Simulation summary

| Compound | Symmetry | lab value | Method | Remark | Result |
|---|---|---|---|---|---|
| V$_2$MnFe | P4/mmm | - | GGA-PBEsol | - | mass density 7.764 g/cc; average nearest-neighbor distance ⟨d$_{NN}$⟩ 2.450 Å; a-axis lattice constant 2.838 Å; unit-cell parameter c 5.647 Å; mean distance d$_{avg}$ of the 8 nearest atoms from the Fe site 2.462 Å |
| Cd$_4$SnSeTe$_4$ | P4mm | - | rev-vdW-DF2 | doubtful: the cell's symmetry or starting geometry may have kept it from a lower structure | mass density 7.340 g/cc; average nearest-neighbor distance ⟨d$_{NN}$⟩ 3.181 Å; a-axis lattice constant 3.763 Å; unit-cell parameter c 18.50 Å; mean distance d$_{avg}$ of the 4 nearest atoms from the Cd site 3.167 Å |
| antiperovskite Ca$_3$PbO | - | a = 4.847 Å (antiperovskite) | GGA-PBEsol | - | mass density 5.164 g/cc; average nearest-neighbor distance ⟨d$_{NN}$⟩ 2.598 Å; a-axis lattice constant 4.798 Å; mean distance d$_{avg}$ of the 2 nearest atoms from the Ca site 2.399 Å |
| NbSSe | P-3m1 | - | PBE+D3(BJ) | - | mass density 5.656 g/cc; average nearest-neighbor distance ⟨d$_{NN}$⟩ 2.505 Å; a-axis lattice constant 3.367 Å; unit-cell parameter c 12.20 Å; mean distance d$_{avg}$ of the 6 nearest atoms from the Nb site 2.530 Å |
| TeMoO$_6$ | P6/mmm | - | GGA-PBEsol | - | mass density 4.520 g/cc; average nearest-neighbor distance ⟨d$_{NN}$⟩ 1.900 Å; a-axis lattice constant 7.321 Å; unit-cell parameter c 7.587 Å; mean distance d$_{avg}$ of the 6 nearest atoms from the Te site 1.923 Å |
| SrCdAsF | P4/nmm | - | GGA-PBEsol | - | mass density 5.954 g/cc; average nearest-neighbor distance ⟨d$_{NN}$⟩ 2.624 Å; a-axis lattice constant 4.254 Å; unit-cell parameter c 9.062 Å; mean distance d$_{avg}$ of the 4 nearest atoms from the As site 2.751 Å |
| AgGaS$_2$ | P-6m2 | AgGaS2 (chalcopyrite, I-42d): density 4.72 g/cm³ (X-ray) | r²SCAN+D3(BJ) | - | mass density 4.401 g/cc; average nearest-neighbor distance ⟨d$_{NN}$⟩ 2.349 Å; a-axis lattice constant 3.769 Å; unit-cell parameter c 14.83 Å; mean distance d$_{avg}$ of the 4 nearest atoms from the Ag site 2.451 Å |
| GaAlBP$_3$ | Cm | - | rev-vdW-DF2 | - | mass density 3.277 g/cc; average nearest-neighbor distance ⟨d$_{NN}$⟩ 2.142 Å; a-axis lattice constant 15.44 Å; length of lattice vector b 3.410 Å; unit-cell parameter c 8.031 Å; lattice angle β of the conventional cell 106.1 deg |